First-principles data

LaNi₂Si₂ (P4/nmm), neutral Si-on-Ni antisite defect (4-fold site), 30-atom supercell, referenced to the pure elements / r2SCAN / ΔEf 0.15 eV
BiSbS3 (C2/m), sheet, 2 layers / N12-SX / valence band maximum below the vacuum level 6.30 eV
Zn₂PSb₂As (Cc) / r2SCAN / V/N 25.3 Å³/atom
ZrF4 (Ccce) / AM05 (remark: doubtful) / hole effective mass (harmonic mean over directions) 4.707 m0
silicon disulfide (SiS₂) (P2₁/c), Bi replacing S (site 2 of 2), substitution level 1/24 / PBEsol+D3 / theoretical HOMO-LUMO gap 0.515 eV
Cs₂NaTiBr₆ (110) surface (Fm3̄m), film 7.7 angstroms in thickness / HSE06 (remark: doubtful) / valence band maximum below the vacuum level 6.07 eV
Ge₂PtSe₂Te₂ (C2/m), ultrathin sheet, 1-layer / rVV10 / hole effective mass (harmonic mean over directions) 0.386 m0
BaIrPdIn₂ (P4/nmm), neutral Ir self-interstitial, supercell of 30 atoms / rMS-RPBEl / mean density of states in a window of roughly ±0.4 eV centred on EF 0.533 states/eV per atom